Task: estimate the r2SCAN + spin-orbit coupling result for C13H21NaO4 [P1].
Answer: magnitude of the valence-band spin splitting 0.00 meV and spin splitting Δ_CB 0.00 meV

Q: What does r2SCAN + spin-orbit coupling give for TaInLi4O6 [C2]?
A: The magnitude of the valence-band spin splitting is 8 meV, the spin splitting Δ_CB is 7 meV and the spin-splitting strength α in the conduction band is 0.19 eV Å.

Q: What does r2SCAN + spin-orbit coupling give for K5H3S5O14 [C2/m]?
A: The magnitude of the valence-band spin splitting is 0.00 meV, the valence-band spin-splitting coefficient α is 0.00 eV Å, the spin splitting Δ_CB is 0.00 meV and the spin-splitting strength α in the conduction band is 0.00 eV Å.

Task: estimate the r2SCAN + spin-orbit coupling result for Pb3O3H2I2 [C2/m].
Answer: magnitude of the valence-band spin splitting 0.00 meV, valence-band spin-splitting coefficient α 0.00 eV Å, spin splitting Δ_CB 0.00 meV and spin-splitting strength α in the conduction band 0.00 eV Å

Task: estimate the r2SCAN + spin-orbit coupling result for C3H8ON2 [Fdd2].
Answer: magnitude of the valence-band spin splitting 0.00 meV and spin splitting Δ_CB 0.00 meV

Task: estimate the r2SCAN + spin-orbit coupling result for InAsS4 [I-4].
Answer: magnitude of the valence-band spin splitting 0.00 meV and spin splitting Δ_CB 0.00 meV

Q: What does r2SCAN + spin-orbit coupling give for VTaCu6Te8 [P-4m2]?
A: The magnitude of the valence-band spin splitting is 0.00 meV and the spin splitting Δ_CB is 0.00 meV.

Task: estimate the r2SCAN + spin-orbit coupling result for ScPaSr2Sb4 [P2/m].
Answer: magnitude of the valence-band spin splitting 0.00 meV, valence-band spin-splitting coefficient α 0.00 eV Å, spin splitting Δ_CB 0.00 meV and spin-splitting strength α in the conduction band 0.00 eV Å